Calculated properties

## H/Si(100)-(2×1) (1 H per dimer atom) vs a-SiO2 (OH density 4.1 nm⁻²), initial uptake of Ge2H6 with no inhibitor, precursor gas at 10 Pa
transition-state theory on HSE06-D3(BJ)//r²SCAN+rVV10 (no better than guessing on published processes) results
remark: r2SCAN+rVV10 missed its lab check on sticking probabilities; first steps on ideal surfaces, not a film's selectivity; one patch of a glass that a learned potential made; the slab has a lower form; this approach missed its lab check on selectivity
log₁₀[r_uptake(H-terminated Si)/r_uptake(SiO2)] at 400 °C: -2.7
log₁₀[r_uptake(H-terminated Si)/r_uptake(SiO2)] at 500 °C: -2.2
log₁₀[r_uptake(H-terminated Si)/r_uptake(SiO2)] at 600 °C: -2.0